Relaxed structures from a DFT study of the reaction RhCl(CO)2* → RhCl(CO)* + CO* on Rh(211) precovered with 7.5 CH3 per nm²

They can include metastable forms and reference structures, such as a clean host or a free molecule. Learned potentials proposed many of the starting structures, and made any amorphous part.

A slab (C8H24Rh72), relaxed in rev-vdW-DF2 with the first 36 atoms held:
104
Lattice="10.4379 0 0 -2.0876 10.227 0 0 0 25" pbc="T T F"
Rh 9.394 0.852 6
Rh 7.307 2.557 6
Rh 5.219 4.261 6
Rh 3.131 5.966 6
Rh 1.044 7.67 6
Rh -1.044 9.375 6
Rh 3.479 0 6.778
Rh 1.392 1.704 6.778
Rh -0.696 3.409 6.778
Rh 7.654 5.114 6.778
Rh 5.567 6.818 6.778
Rh 3.479 8.523 6.778
Rh 5.915 0.852 7.556
Rh 3.827 2.557 7.556
Rh 1.74 4.261 7.556
Rh -0.348 5.966 7.556
Rh 8.002 7.67 7.556
Rh 5.915 9.375 7.556
Rh 0 0 8.334
Rh 8.35 1.704 8.334
Rh 6.263 3.409 8.334
Rh 4.175 5.114 8.334
Rh 2.088 6.818 8.334
Rh 0 8.523 8.334
Rh 2.436 0.852 9.112
Rh 0.348 2.557 9.112
Rh 8.698 4.261 9.112
Rh 6.611 5.966 9.112
Rh 4.523 7.67 9.112
Rh 2.436 9.375 9.112
Rh 6.959 0 9.89
Rh 4.871 1.704 9.89
Rh 2.783 3.409 9.89
Rh 0.696 5.114 9.89
Rh -1.392 6.818 9.89
Rh 6.959 8.523 9.89
Rh 9.393 0.843 10.65
Rh 7.301 2.554 10.648
Rh 5.216 4.258 10.638
Rh 3.127 5.96 10.642
Rh 1.03 7.666 10.65
Rh -1.047 9.372 10.659
Rh 1.388 1.679 11.439
Rh 9.727 3.381 11.424
Rh 7.644 5.106 11.425
Rh 5.55 6.801 11.43
Rh 3.456 8.512 11.418
Rh 1.361 10.202 11.449
Rh 5.898 0.839 12.193
Rh 3.838 2.527 12.19
Rh 1.742 4.239 12.181
Rh -0.335 5.964 12.198
Rh 7.981 7.682 12.211
Rh 5.906 9.382 12.19
Rh 10.435 0.008 13.001
Rh 8.327 1.694 13.003
Rh 6.257 3.409 12.989
Rh 4.174 5.097 13.004
Rh 2.094 6.814 12.98
Rh -0.014 8.512 13.036
Rh 8.682 4.27 13.694
Rh 4.509 7.645 13.683
Rh 2.411 0.847 13.82
Rh 0.282 2.551 13.797
Rh 6.576 5.919 13.839
Rh 2.443 9.317 13.802
Rh 4.871 1.733 14.435
Rh 2.756 3.418 14.447
Rh 0.726 5.142 14.425
Rh 6.93 8.513 14.426
Rh 9.007 6.774 14.471
Rh 6.973 0.05 14.579
C 9.882 2.516 15.72
C 2.462 8.411 15.695
C 1.99 0.468 15.835
H 5.309 4.685 15.809
C 6.159 5.38 15.812
H 3.288 7.689 15.844
H 1.51 7.875 15.807
H 0.923 0.227 15.917
H 9.475 1.505 15.851
H 9.068 3.249 15.892
C 2.243 4.571 16.122
C 6.204 1.32 16.152
H 5.285 2.041 16.219
H 7.043 4.889 16.245
C 5.926 9.349 16.239
H 0.511 9.846 16.16
H 1.255 5.108 16.323
H 3.041 5.295 16.334
H 6.773 8.564 16.296
H 2.225 1.355 16.441
H 7.048 1.98 16.401
H 0.252 2.711 16.438
H 5.912 6.284 16.39
H 2.551 9.219 16.434
C -1.145 7.164 16.477
H -1.14 8.251 16.64
H -0.192 6.738 16.825
H 5.099 8.85 16.766
H 6.321 10.181 16.838
H 2.229 3.754 16.867
H 5.997 0.617 16.972
H 8.456 6.691 17.013
